Task: estimate the DD-PBE0 result for H_i in amorphous SnO2 (mean over sites) (remark: a learned potential made the glass; not checked against measurements; some of its traps are shallow in r2SCAN, and may ionise in a larger cell).
Answer: charge-state transition level (+/−) under the CBM -0.51 eV and EC − ε(+1/-1) after any downhill hop in each charge state -0.52 eV

Task: estimate the DFT-HSE06 result for La on Hf's site next to Zr on Hf's site in monoclinic HfO2 (P21/c) (charge 0, spin 1/2, about C1 symmetry, nucleus: Zr with 7 O at 1.97 to 2.27 Å, part of the defect, 3.89 Å from the atom with the most spin) (remark: the isotropic part lacks core polarization).
Answer: anisotropic component (A∥ − A_iso)/2 of the ⁹¹Zr hyperfine tensor -0.08 MHz

Task: estimate the DFT-r2SCAN result for O interstitial near the amorphous Al2O3/amorphous SiO2 interface (5.5 Å into the amorphous Al2O3 from interface 2, bonded to 1 O at charge +2, bonded to 2 Al at charge -2, Fermi level at the VBM of amorphous Al2O3, against O2 molecules) (remark: one site in one model; the defect moves or rebonds away from this site; its depth differs with its charge; not checked against measurements).
Answer: E^f (q = -1) 1.98 eV

Q: What does LDA + Landauer transport give for Mn solute at the Σ9 (221)[1-10] STGB in fcc Rh (substituting for Rh, 4.62 solute atoms per nm²) (remark: the same calculation in r2SCAN missed its lab check on pure metals' clean boundaries; what a magnetic solute adds depends strongly on the functional; may not be converged)?
A: The excess specific resistance relative to the clean boundary is 0.106 fΩ m², the areal resistance is 0.512 fΩ m², the mean electron reflectance is 53.5 % and the Landauer conductance per unit cross-sectional area is 1.045 ×10¹⁵ S/m².

Task: estimate the rev-vdW-DF2 result for OH on iridium(111) with a Me-amd precoverage of 2.5 per nm² (1.61 nm² cell, Me-amd: N,N'-dimethylacetamidinate).
Answer: Bader charge on the adsorbate (net) -0.48 e, ΔWF on adsorption 0.04 eV and highest harmonic wavenumber of the adsorbate 3569 1/cm

Task: estimate the DFT-r2SCAN result for an interstitial Br atom in intermetallic TiAl3 (I4/mmm) (most stable site, Br takes a site of Al and pushes that atom out, Br next to 6 Al and 3 Ti, host Al displaced off the lattice sites).
Answer: shortest Br-Al interatomic distance 2.48 Å, shortest Br-Ti interatomic distance 2.61 Å and distance from Br to the nearest ideal Al lattice site (vacant) 0.47 Å

Q: What does PBEsol ΔSCF on r2SCAN+rVV10 geometries give for a W atom (in C5O5W; bonded to 5 C, and to Ge of the surface) of reacted W(CO)6 (split into C5O5W (on Ge) and CO (on Ge)) on bare Ge(100) p(2×2) surface with tilted dimers (coverage 0.78 per nm²) (remark: its lab check passed, but had no case like this; its calibration, in a metal, may not carry over; other products may be lower; less sure for a transition metal in a compound)?
A: The W 4f7/2 core ionization energy (relative to the vacuum level of the surface with no adsorbate, calibrated using one experimental peak) is 35.78 eV.

Task: estimate the DFT-r2SCAN result for a substitutional Sc atom in W (Im-3m) (remark: not checked against measurements).
Answer: solution energy of Sc relative to bulk Sc 0.23 eV

Task: estimate the transition-state theory on PBEsol with r2SCAN+rVV10's prefactor result for a single Ru adatom on Ta(110) with Ge in a quarter of its top layer (remark: not checked against measurements; probably depends on the cell's size; the clean slab's structure differs between functionals; the added element's arrangement is assumed).
Answer: single-path hopping rate in the most favourable direction at 25 °C 7e-09 s⁻¹, single-path hopping rate in the most favourable direction at 100 °C 0.00010 s⁻¹, single-path hopping rate in the most favourable direction at 250 °C 5.7 s⁻¹ and single-path hopping rate in the most favourable direction at 400 °C 2400 s⁻¹

Q: What does r2SCAN+rVV10 give for an O atom (bonded to C) of intact adsorbed CO2 on amorphous Al2O3 with 7.2 F per nm² (coverage 0.90 per nm²) (remark: one small patch, and a learned potential made the glass; the surface is metastable, as it has a lower form)?
A: The length of the O–C bond is 1.14 Å and the perpendicular height above the outermost heavy atom of the adsorbate-free substrate is 1.7 Å.

Q: What does harmonic transition-state theory on r2SCAN+rVV10//rev-vdW-DF2 give for the reaction HCOOH* → HCO* + OH* on Ru(0001) precovered with 1.3 dmpd per nm² (1.59 nm² cell, dmpd: 2,4-dimethylpentadienyl) (remark: the same calculation in rev-vdW-DF2 missed its lab check on clean surfaces' barriers; an adsorbed state may be short-lived)?
A: The log10(k_rev/s⁻¹) at 300 °C, per site at unit coverages is 5.0.

Q: What does DFT-HSE06 give for P on As's site in Al8SbAs7 (F-43m) (an ordered alloy, on the 24g site with 4 Al neighbours at a mean 2.47 Å, with the pure elements as reservoirs) (remark: not checked against measurements)?
A: The energy of defect formation with the Fermi level at the gap centre is -0.16 eV, the favored charge state for the Fermi level at the gap center is 0.00 e and the defect formation energy at the valence band maximum (q = 0) is -0.16 eV.

Task: estimate the DFT-HSE06 result for a substitutional Au atom next to a substitutional Ga atom in diamond cubic Si (Fd-3m) (net spin 1 μB at charge -1 and 0 μB at charge -2) (remark: such values missed their lab check).
Answer: luminescence band width at 0 K for capture of a hole by the defect with charge -2 0.11 eV

Task: estimate the DFT-HSE06 result for substitutional As on the N site next to an interstitial H atom in wurtzite GaN (P63mc) (charge 0, spin 1/2, about Cs symmetry, nucleus: As with 4 Ga at 2.27 to 2.30 Å, part of the defect, 3.21 Å from the atom with the most spin) (remark: this charge is never the stable one; the isotropic part lacks core polarization; in a test radical the isotropic part was over 25% off the all-electron value).
Answer: smallest-magnitude principal value of the ⁷⁵As hyperfine tensor 6.40 MHz, ⁷⁵As principal hyperfine coupling constant of intermediate magnitude 6.49 MHz and ⁷⁵As principal hyperfine coupling constant of largest magnitude 7.49 MHz

Q: What does rev-vdW-DF2 give for subsurface interstitial N under the Cu(111) surface (the most weakly bound atom of an adsorbed layer of 5.9 N atoms/nm² (3 per cell), with the others left on the surface, most stable site 2.15 to 4.3 Å deep) (remark: this atom moved to a lower site on the surface, so it may no longer be the most weakly bound; a whole plane shifted sideways, so it may depend on the slab's size)?
A: The maximum host-atom displacement induced by all N atoms in the cell is 1.47 Å and the substrate deformation energy per supercell caused by all its N atoms is 2.39 eV.

Q: What does PBE0-D3(BJ)/SMD//B3LYP-D4 give for HF2⁻-mediated Hf–O bond breaking with NH4⁺ participation in the HfO2 model compound Hf(OH)3-OHf(OH)3 in water (3 further explicit waters, etchant at 1 mol/L, its parts already together, a path on which the metal first binds the new group) (remark: this method missed its lab check; includes the metal's uptake of water; the metal may hold too few waters; forms with a further bridge, which can be much lower, were left out)?
A: The Gibbs free energy of association of the separated reactants into the reactant complex at 25 °C is -74.1 kJ mol⁻¹, the Gibbs free energy at 25 °C of intermediate Int1 (after the metal binds a new ligand other than water, before bond cleavage) referenced to the infinitely separated reactants is -138.2 kJ mol⁻¹, the ΔG‡(TS2) with respect to the separated reactants for Hf–F bond formation at 25 °C is -91.4 kJ mol⁻¹, the ΔG of the second intermediate vs. separated reactants (bond intact, new ligand other than H2O on the metal, 25 °C) is -147.1 kJ mol⁻¹, the relative Gibbs energy of TS3 (Hf-O scission, 25 °C, separated reactants = 0) is -96.3 kJ mol⁻¹ and the free energy of the product complex with respect to the isolated reactants at 25 °C is -133.3 kJ mol⁻¹.